DFT results

According to PBEsol, V2GeO6 (space group C2/m) (remark: without LO-TO splitting) has a highest phonon wavenumber at q = 0 (without LO–TO splitting) of 789 cm^-1.
At the PET-OMat-S+D3(BJ) (machine-learned potential) level, Pt3SeS5 (space group Cm) (remark: doubtful: it relaxed to a cell whose proportions differ from the given one's by over 8%; without LO-TO splitting) shows a highest phonon wavenumber at q = 0 (without LO–TO splitting) of 348 cm^-1.
At the MACE-MPA-0 (machine-learned potential) level, BaNiGe (space group Cmce) (remark: without LO-TO splitting) shows a highest phonon wavenumber at q = 0 (without LO–TO splitting) of 295 cm^-1.
According to PBEsol, Nb3Ni5Sb5 (space group C2) (remark: without LO-TO splitting) has a highest phonon wavenumber at q = 0 (without LO–TO splitting) of 285 cm^-1.